Computed values

PET-MAD-S 1.6+D3(BJ) (machine-learned potential) predicts that rhombohedral WS2 (-2.4% (0001) biaxial strain) has an energy difference ΔE with respect to the unstrained lattice of 22.13 meV/atom and a mean in-plane stress σ_∥ (positive = tensile) of -8.258 GPa. SOGGA11 predicts that cubic InN (+1% [110] uniaxial strain) has an energy difference ΔE with respect to the unstrained lattice of 0.525 meV/atom and a σ_uniaxial (tensile > 0) of 1.122 GPa. DFT (PBEsol) predicts that wurtzite-stannite ZnAg2SiS4 (-1% (001) biaxial strain) has an energy difference ΔE with respect to the unstrained lattice of 1.447 meV/atom and a mean in-plane stress σ_∥ (positive = tensile) of -1.155 GPa. r²SCAN+D3(BJ) gives Li2TiF6 in P-31m (+3.38% shear strain between [0001] and [1-100]) an energy difference ΔE with respect to the unstrained lattice of 1.931 meV/atom and a shear stress of 1.848 GPa. MS0 predicts that SnGeSSe in R3m (+3% biaxial strain in the (0001) plane) has an energy difference ΔE with respect to the unstrained lattice of 11.30 meV/atom and a mean in-plane stress σ_∥ (positive = tensile) of 2.358 GPa. PET-OMat-S (machine-learned potential) gives CrSi2 in Fddd (+1% (001) biaxial strain) an energy difference ΔE with respect to the unstrained lattice of 2.097 meV/atom and a mean in-plane stress σ_∥ (positive = tensile) of 2.777 GPa. DFT (PBEsol) gives alpha-BeO ((11-20) biaxial strain, ε_∥ = +1.5%, ε_⊥ = 0) an energy difference ΔE with respect to the unstrained lattice of 4.498 meV/atom and a mean in-plane stress σ_∥ (positive = tensile) of 7.807 GPa. MACE-MPA-0 (machine-learned potential) predicts that Sn8AuAgIr2 in I4/mmm (shear strain of +2.25% between the [001] and [100] directions) has an energy difference ΔE with respect to the unstrained lattice of 0.773 meV/atom and a shear stress of 0.457 GPa. MACE-MPA-0 (machine-learned potential) predicts that tetragonal zircon VBiO4 (+0.8% [100] uniaxial strain) has an energy difference ΔE with respect to the unstrained lattice of 0.449 meV/atom and a σ_uniaxial (tensile > 0) of 1.199 GPa. PET-OMat-S+D3(BJ) (machine-learned potential) gives 2H-CuScO2 in P6_3/mmc (-1% [0001] uniaxial strain) an energy difference ΔE with respect to the unstrained lattice of 1.241 meV/atom and a σ_uniaxial (tensile > 0) of -3.142 GPa. PET-OMat-S (machine-learned potential) predicts that SnSi2Ge3 in P3m1 ((0001) biaxial strain, ε_∥ = -1.5%, ε_⊥ = 0) has an energy difference ΔE with respect to the unstrained lattice of 5.213 meV/atom and a mean in-plane stress σ_∥ (positive = tensile) of -2.314 GPa. PET-OMat-S (machine-learned potential) predicts that Al2GaN3 in P3m1 (-1% (0001) biaxial strain) has an energy difference ΔE with respect to the unstrained lattice of 3.164 meV/atom and a mean in-plane stress σ_∥ (positive = tensile) of -4.679 GPa. PET-OMat-S (machine-learned potential) gives Pt6VTa in Cmmm (+0.8% (001) biaxial strain) an energy difference ΔE with respect to the unstrained lattice of 2.703 meV/atom and a mean in-plane stress σ_∥ (positive = tensile) of 3.460 GPa. r2SCAN meta-GGA predicts that Ba3P2O2Se6 in P-3m1 (+0.75% (0001) biaxial strain) has an energy difference ΔE with respect to the unstrained lattice of 0.465 meV/atom and a mean in-plane stress σ_∥ (positive = tensile) of 0.341 GPa. rVV10 gives TeSe3O8 in Ama2 (-3% uniaxial strain along [010], other dimensions held) an energy difference ΔE with respect to the unstrained lattice of 1.787 meV/atom and a σ_uniaxial (tensile > 0) of -1.310 GPa. r²SCAN+D3(BJ) predicts that vacancy-ordered double perovskite SnRb2Cl6 (-2% [001] uniaxial strain) has an energy difference ΔE with respect to the unstrained lattice of 0.591 meV/atom and a σ_uniaxial (tensile > 0) of -0.317 GPa. r2SCAN meta-GGA gives TiMg6O8 in Fm-3m (-0.75% [001] uniaxial strain) an energy difference ΔE with respect to the unstrained lattice of 0.386 meV/atom and a σ_uniaxial (tensile > 0) of -1.669 GPa. MACE-MPA-0 (machine-learned potential) gives La3Tl3S3TeSe2 in Cm (+5.4% shear strain between [100] and [010]) an energy difference ΔE with respect to the unstrained lattice of 6.213 meV/atom and a shear stress of 1.137 GPa. DFT (PBEsol) gives chalcopyrite SnCdP2 (shear strain of +4.5% between the [110] and [001] directions) an energy difference ΔE with respect to the unstrained lattice of 6.481 meV/atom and a shear stress of 1.839 GPa. PET-OMat-S (machine-learned potential) predicts that PbCdSn2Te4 in P2/m (-1.6% uniaxial strain along [001]) has an energy difference ΔE with respect to the unstrained lattice of 0.965 meV/atom and a σ_uniaxial (tensile > 0) of -0.593 GPa. SevenNet-0 (machine-learned potential) gives B20 RuGe in P2_13 (+0.5% [110] uniaxial strain) an energy difference ΔE with respect to the unstrained lattice of 0.036 meV/atom and a σ_uniaxial (tensile > 0) of 0.176 GPa. SevenNet-0+D3(BJ) (machine-learned potential) gives MgBaS2O8 in R-3 ((10-10) biaxial strain, ε_∥ = +2.4%, ε_⊥ = 0) an energy difference ΔE with respect to the unstrained lattice of 5.417 meV/atom and a mean in-plane stress σ_∥ (positive = tensile) of 2.650 GPa. DFT (PBEsol) predicts that Ba2La4SO7 in R3m (+3% biaxial strain in the (0001) plane) has an energy difference ΔE with respect to the unstrained lattice of 16.89 meV/atom and a mean in-plane stress σ_∥ (positive = tensile) of 4.169 GPa. GFN1-xTB (tight binding) gives WSe3 in Im-3 (-3% (001) biaxial strain) an energy difference ΔE with respect to the unstrained lattice of 28.78 meV/atom and a mean in-plane stress σ_∥ (positive = tensile) of -7.825 GPa.